{"formula": "Zn3SbI3", "sg": "#6", "xc": "PBEsol", "bulk modulus [GPa]": 20}
{"formula": "VMgGe", "sg": "#129", "xc": "PBEsol", "bulk modulus [GPa]": 97}
{"formula": "TiZr3N", "sg": "#221", "xc": "HSE06", "bulk modulus [GPa]": 149}
{"formula": "Mo4WNb3", "sg": "#123", "xc": "HSE06", "bulk modulus [GPa]": 253}